Simulation summary

Within r2SCAN+rVV10, a single B adatom on Ru(10-10) (remark: this method missed its lab check on barriers; the slab's magnetism may be an artefact) is found to have a lowest-barrier direction's hop activation energy of 0.775 eV and a hopping diffusion barrier E$_{hop}$ along the next-easiest direction after the easiest of 1.083 eV.
A hydroxyl's O at interstitial H (charge +1) in amorphous InGaZnO4 of low density (4.75 g/cm³) was studied in HSE06 ΔSCF on r2SCAN geometries (remark: a learned potential made the glass; without the cell's charged background, about 0.2 eV higher per unit of positive charge; some sites aren't minima in HSE06; some sites include a lasting rearrangement of the glass), where its mean shift in O 1s core-electron binding energy (ΔCEBE) across 33 sites, measured from the oxygen average in the defect-free film equals 1.74 eV, its O 1s chemical shift with respect to the average O 1s binding energy in the defect-free film, lowest of 33 sites equals 0.92 eV and its XPS binding-energy shift of O 1s from the oxygen average in the defect-free film (highest value among 33 sites) equals 2.34 eV.
Within PBEsol on rescaled r2SCAN geometries, the Pt-H pair (Pt on Ni's site and interstitial H) in NiSi (Pnma) (MnP type structure, 96-site supercell) (remark: not checked against measurements; only an order of magnitude, with no vibrational entropy) is found to have a log10 of the equilibrium association constant K = [XY]/([X][Y]) in dilute solution at 100 °C (pair and free-solute concentrations per host atom) of 0.6 and a log10 of the equilibrium association constant K = [XY]/([X][Y]) in dilute solution at 400 °C (pair and free-solute concentrations per host atom) of 0.4.
Within G₀W₀@r2SCAN + r2SCAN relaxation energies, a Rh$_{Ti}$ center in tetragonal PTO (remark: less sure for a partly filled d or f shell; the host's gap is unsure; not converged with the cell's size; not checked against measurements) is found to have an acceptor ionization energy (0/−1) of 1.10 eV.
WHF$_5$ + H$_2$ → WH$_2$F$_4$ + HF (gas-phase protonolysis) was studied in ωB97X-D3(BJ), where its r_W–H (new bond in product 1) equals 1.67 angstrom, its BO_Mayer(W–H) of the new bond in product 1 equals 0.94, its Hirshfeld partial charge on the W atom of the first product equals 0.83 e, its r_H–F (new bond in product 2) equals 0.93 angstrom and its MBO(H–F) for the new bond in the second product equals 0.97.
Diffusion of Ta-site vanadium via Ta vacancies in bcc tantalum (path: the lowest for long-range travel) was studied in PBEsol (remark: a rival form or path lies close; this method missed its lab check), where its lowest principal value of the elastic dipole difference, saddle point minus orientation-averaged ground state (positive = expansive) equals 0.8 eV, its second-largest eigenvalue of the migration dipole tensor P$_{sad}$ − ⟨P$_{gs}$⟩, ground state averaged over its orientations, positive sign for dilation equals 2.9 eV and its ΔP$_{max}$, largest principal elastic dipole of the transition state after subtracting the orientation-averaged ground-state dipole (positive for dilatation of the crystal) equals 2.9 eV.
B at the coincidence-site-lattice (CSL) interface of Cu(111) and trigonal Ta$_2$N(0001) with Ta termination (substituting on the most open Cu site, one solute atom per 0.72 nm², matched at 13:9 surface cells, rotated by 13.9°, Ta2N strained by -1.2% and -1.2%) was studied in r²SCAN (remark: not checked against measurements; an idealized interface, with no sites tried inside the Ta2N), where its ΔE$_{seg}$ from a bulk Cu interstitial site (negative = attractive) equals -1.10 eV.
A Cu$_{Y}$ center in cubic yttria (on the Y site with 6 O neighbours at a mean 2.28 Å, net spin 1 μB at charge +1 and 2 μB at charge 0, in a metastable form at charge +1) was studied in DD-r2SCAN (remark: may be a broken-symmetry spin state), where its offset ΔQ of the potential energy curve minima for charge states +1 and 0 equals 2.88 amu^½ Å and its peak atomic displacement for the +1/0 charge-state pair equals 0.19 angstrom.
the reaction TiF4(g) + 7/2 SiHCl3(g) + 4 H2(g) → TiSi2(s) + SiHF3(g) + 1/2 SiF2(g) + 21/2 HCl(g) was studied in optB88-vdW//rev-vdW-DF2 (remark: this method missed its lab check, putting depositions too far uphill), where its electronic reaction energy ΔE$_r$ equals 8.36 eV, its reaction Gibbs energy at 200 °C with all gaseous species at partial pressures of 1 bar equals 5.98 eV, its reaction Gibbs energy at 300 °C with all gaseous species at partial pressures of 1 bar equals 5.49 eV and its reaction Gibbs energy at 400 °C with all gaseous species at partial pressures of 1 bar equals 5.01 eV.
adsorption of C$_2$H$_6$ on fluorinated anatase TiO$_2$(101) bearing 5.2 terminal and 5.2 bridging F per nm² (coverage 0.86 per nm², intact) was studied in RPBE-D3//r2SCAN+rVV10 (remark: not checked against measurements), where its adsorption energy, negative when adsorption is favourable equals -0.22 eV.
Within PBEsol on HSE06 geometries, an Au$_{Ga}$ center in zinc-blende gallium arsenide (No. 216) (charge 0, spin 1, about C3v symmetry) (remark: the ground state is unsure; sensitive to the k-mesh) is found to have a spin population summed over all As atoms of 1.43 electrons, a spin population summed over all Au atoms of 0.27 electrons and a spin population summed over all Ga atoms of 0.31 electrons.
The band of the bend of OH bonded to Si (mixed with the motion of the slab's own bonds; the 3rd highest in wavenumber of 3 such; 2 modes per cell) at the reacting site after the step O-H* + O-MoOCl3* → (O)2MoOCl2* + HCl (earlier: MoOCl4 binds at O-H and loses Cl as HCl) on amorphous SiO$_2$ with 4.1 OH/nm² (1.5 nm² cell) was studied in PBEsol (remark: such values missed their lab check in r2SCAN+rVV10; one small patch, and a learned potential made the glass; another conformer than in r2SCAN+rVV10; the product may have lower forms), where its intensity-weighted mean harmonic frequency equals 833 1/cm.
the reaction MoCl3* → MoCl2* + Cl* on Si-terminated Mo3Si(110) precovered with 17.7 Si per nm² (1.35 nm² cell) was studied in RPBE//rev-vdW-DF2 (remark: the surface itself rearranges; the search may have missed a lower arrangement of the layer; the clean surface's value is doubtful), where its coverage-induced shift of the transition-state energy from its clean-surface value, both relative to the gas phase equals 0.06 eV.
A Ca$_{Hf}$-Li$_{i}$ pair in monoclinic hafnia (No. 14) (charge 0, spin 1/2, about C1 symmetry) was studied in HSE06 (remark: this charge is never the stable one), where its spin population summed over all Ca atoms equals 0.01 electrons, its spin population summed over all Hf atoms equals -0.03 electrons, its spin population summed over all Li atoms equals 0.00 electrons and its spin population summed over all O atoms equals 1.03 electrons.
a cluster of 2 indium atoms on the tungsten (110) surface with half a monolayer of oxygen ordered (2×1) in threefold hollow sites (lowest form found, unreacted with the surface) was studied in PBEsol (remark: the same calculation in r2SCAN+rVV10 missed its lab check), where its cluster binding energy per atom vs. separated adatoms on the surface (positive = bound) equals 0.07 eV, its adatom detachment energy (one atom, final state an isolated adatom) equals 0.14 eV and its per-atom atomisation energy of the adsorbed cluster into gas-phase atoms, leaving the clean slab equals 2.81 eV.
Within LAK on r2SCAN geometries, an In atom (neighbours O at 2.11, 2.14, 2.16, 2.21, 2.28 and 2.44 Å; nearest metal Ga at 3.15 Å; 3.12 Å from the defect) at interstitial H (charge +1; as a hydroxyl; nearest metals Zn at 2.2 Å, In at 2.4 Å, In at 2.6 Å, Ga at 2.6 Å and In at 2.9 Å) in amorphous In-Ga-Zn oxide (In:Ga:Zn = 3:1:1) (remark: such values missed their lab check, which had only other elements; a learned potential made the glass) is found to have a ¹¹⁵In nuclear quadrupole coupling constant (C_Q) of -218 MHz and an electric field gradient asymmetry parameter of 0.57.